Simulation summary

compound, symmetry, case, functional, formation energy from the elements [eV/atom], observed
gamma-magnesium silver antimonide, -, -, r²SCAN, -0.3, -
Hf₃PSe₃, Pm-3m, -, r2SCAN+rVV10, -1.3, -
Sc₂SnSb, Cmcm, -, r²SCAN, -0.9, -
BaUO₄ (barium uranate), Pbcm, -, r²SCAN, -3.4, "formation enthalpy = -1997.1 kJ/mol, or -3.4498 eV/atom"
BaHg₂Tl, Pnma, without spin polarization, r²SCAN, -0.4, -
LiSnP, R-3m, -, r2SCAN+rVV10, -0.4, -
β-strontium cyanamide, -, -, r²SCAN, -1.0, SrCN2 (phase not stated): formation enthalpy = -72.5 kcal/mol (298 K)
Th₂N₂S, P-3m1, -, r2SCANh, -2.3, -
Zr₃Ga₃C, Fd-3m, -, r²SCAN, -0.6, -
MgHgZn₂S₄, I-42m, -, r2SCANh, -1.0, -
ordered In₀.₅Al₀.₅Sb, R3m, -, r²SCAN, -0.2, -
CuNbTe2, P21/m, -, rev-vdW-DF2, -0.3, -
Y₃NiSn₃, C2/m, -, r2SCAN+rVV10, -0.8, -
RuSi4P4, P1, -, r²SCAN, -0.4, -
β-tantalum oxynitride, P2₁/c, -, rev-vdW-DF2, -2.1, -
CsLiCrO4, P21/c, -, r²SCAN, -2.2, -